When a thin (010)-oriented layer of titanium monosilicide (TiSi) (~8 Å thick, outermost Ti replaced by W) is calculated with DFT-PBEsol, the average nearest-neighbor distance ⟨d$_{NN}$⟩ is 2.618 Å, the thickness between the outermost atoms is 6.261 Å and the substituent–host nearest-neighbor distance in the film is 2.616 Å. We ran DFT-PBEsol on a (10-10) film of Ta2C (about 8 Å thick, with V for the outermost Ta) and found that its average nearest-neighbor distance ⟨d$_{NN}$⟩ is 2.098 Å, its thickness between the outermost atoms is 6.327 Å and its substituent–host nearest-neighbor distance in the film is 2.000 Å.